First-principles data

oxygen vacancy in amorphous Ga₂O₃, sample-averaged | HISS (remark: a learned potential made the glass; not checked against measurements) | +2/0 transition level depth below the conduction band edge, from the global-minimum site of each charge state 0.60 eV
oxygen interstitial (O_i) in a-In-Ga-Zn-O with In:Ga:Zn = 3:1:2, site forming a peroxide in charge state 0, one O bonded to Ga (1.86 Å) and In (2.27 Å), the other to Zn (2.02 Å) and In (2.32 Å) | HISS (remark: a learned potential made the glass; not checked against measurements, and a related check on crystals missed; one site in one model) | (0/2−) level's depth below the conduction band minimum 0.85 eV | (0/2−) level relative to the valence band maximum 2.37 eV
Cl-for-O substitution in amorphous Ga-Zn oxide with 1 Ga to every 1 Zn, on a host O site, original nearest neighbours Ga (1.92 Å), Ga (1.96 Å), Zn (2.00 Å) and Zn (2.21 Å) | DD-PBE0 (remark: a learned potential made the glass; not checked against measurements; one site in one model; the ion has left its site, so it's more like an interstitial near a neutral vacancy; includes a lasting rearrangement of the glass) | (+/−) level's depth below the conduction band minimum 0.31 eV
a-InGaZnO (In:Ga:Zn = 5:1:6) with one O atom replaced by N, O site with d(O–Ga) = 1.82 Å and d(O–In) = 2.15, 2.16 Å in the defect-free cell | DD-PBE0 (remark: a learned potential made the glass; not checked against measurements, and a related check on crystals missed; one site in one model; may include the glass's own relaxation) | (+/−) level's depth below the conduction band minimum 0.49 eV | (+/−) level relative to the valence band maximum 2.47 eV
hydrogen interstitial (H_i) in a-In-Ga-Zn-O with In:Ga:Zn = 2:1:2, mean of the values at the individual sites | r2SCAN meta-GGA (remark: a learned potential made the glass; not checked against measurements; the RPA puts such levels lower in energy) | depth of the (+1/-1) level below the conduction band edge with only the hydride included in charge state -1 -1.19 eV
interstitial O₂ in low-density a-InGaZnO₄ (5.53 g/cm³), site bordering a void, geometry at charge 0: spin-triplet O₂, both O atoms without metal bonds | HSE06 hybrid DFT (remark: a learned potential made the glass; not checked against measurements, and a related check on crystals missed; one site in one model) | (0/−) level's depth below the conduction band minimum 0.51 eV
V_O in a-In-Zn-O (In:Zn = 1:1), N = 162 atoms, sample 3 | HSE06 hybrid DFT (remark: a learned potential made the glass; not checked against measurements; the RPA puts such levels lower in energy) | +2/0 transition level depth below the conduction band edge, from the global-minimum site of each charge state -0.53 eV
N-for-O substitution in amorphous In-Ga oxide with 3 In to every 1 Ga, O site, d(Ga–O) = 1.93, 1.93 Å and d(In–O) = 2.13 Å in the defect-free cell | HSE06 (relaxed in HSE06) (remark: a learned potential made the glass; not checked against measurements, and a related check on crystals missed; one site in one model) | donor ionization energy (+/0) 0.13 eV | (0/−) level's depth below the conduction band minimum 0.68 eV | (+/−) level relative to the valence band maximum 1.93 eV | (+/0) level relative to the valence band maximum 2.21 eV | acceptor ionization energy (0/−) 1.65 eV
H_i defect in amorphous Ga-Zn oxide, cation ratio Ga:Zn = 2:1, N = 168 atoms, sample 7 | HSE06 (relaxed in HSE06) (remark: a learned potential made the glass; not checked against measurements; the RPA puts such levels lower in energy) | level depth EC − ε(+1/-1) with each charge at its own most stable site (charge -1 limited to the hydride form) -0.23 eV | +1/-1 transition level depth below the conduction band edge, from the global-minimum site of each charge state -0.15 eV
hydrogen interstitial (H_i) in a-In-Ga-Zn-O with In:Ga:Zn = 2:3:1, N = 174 atoms, sample 6 | HISS (remark: a learned potential made the glass; not checked against measurements) | level depth EC − ε(+1/-1) with each charge at its own most stable site (charge -1 limited to the hydride form) -0.25 eV | +1/-1 transition level depth below the conduction band edge, from the global-minimum site of each charge state 0.12 eV
hydrogen interstitial (H_i) in a-In-Ga-Zn-O with In:Ga:Zn = 1:1:4, N = 156 atoms, sample 2 | HSE06 (relaxed in HSE06) (remark: a learned potential made the glass; not checked against measurements; the RPA puts such levels lower in energy) | level depth EC − ε(+1/-1) with each charge at its own most stable site (charge -1 limited to the hydride form) -1.00 eV | +1/-1 transition level depth below the conduction band edge, from the global-minimum site of each charge state -0.79 eV
N on O's site in amorphous In-Zn oxide (In:Zn = 5:1), at an O site originally bonded to In at 2.08 Å, In at 2.13 Å, In at 2.17 Å, In at 2.27 Å | DD-PBE0 (remark: a learned potential made the glass; not checked against measurements, and a related check on crystals missed; one site in one model) | (+/−) level's depth below the conduction band minimum 0.83 eV | (+/−) level relative to the valence band maximum 1.55 eV
hydrogen interstitial (H_i) in a-In-Ga-Zn-O with In:Ga:Zn = 1:2:1, N = 171 atoms, sample 7 | DD-PBE0 (remark: a learned potential made the glass; not checked against measurements) | level depth EC − ε(+1/-1) with each charge at its own most stable site (charge -1 limited to the hydride form) -0.08 eV | +1/-1 transition level depth below the conduction band edge, from the global-minimum site of each charge state -0.08 eV
oxygen interstitial (O_i) in a-In-Ga-Zn-O with In:Ga:Zn = 3:1:1, site with a peroxide local minimum at q = 0, O–cation distances 2.19 Å (In) and 2.25 Å (In) at one end, 2.05 Å (Zn) and 2.23 Å (In) at the other | HISS (remark: a learned potential made the glass; not checked against measurements, and a related check on crystals missed; a single hole may be bound too weakly; one site in one model) | (0/−) level's depth below the conduction band minimum 0.60 eV | acceptor ionization energy (0/−) 2.48 eV
(O₂)_i in amorphous In–Ga–Zn–O (In:Ga:Zn = 2:1:1), site bordering a void, geometry at charge 0: spin-triplet O₂, both O atoms without metal bonds | HISS (remark: a learned potential made the glass; not checked against measurements, and a related check on crystals missed; one site in one model) | (0/2−) level's depth below the conduction band minimum 0.29 eV | (0/−) level's depth below the conduction band minimum 0.51 eV | (−/2−) level's depth below the conduction band minimum 0.07 eV
F-for-O substitution in amorphous Ga-Zn oxide with 1 Ga to every 5 Zn, on the site of a host O formerly bound to Zn (1.96 Å), Zn (2.00 Å), Zn (2.02 Å) and Zn (2.03 Å) | DD-PBE0 (remark: a learned potential made the glass; not checked against measurements; one site in one model; the ion has left its site, so it's more like an interstitial near a neutral vacancy) | (+/−) level's depth below the conduction band minimum -0.11 eV